DFT results

Nb6Fe2CuNi (Fmm2) | DFT (r2SCAN) | nearest-neighbor distance averaged over Ni atoms: 2.228 Å